DFT results

Within r2SCAN, BaIrAl [P4/nmm, no. 129] (spin-unpolarized) is found to have a crystallographic density Dx of 7.56 g cm⁻³, a crystal binding energy relative to isolated atoms of 4.86 eV per atom and a density of states at the Fermi energy of 0.451 per eV per atom.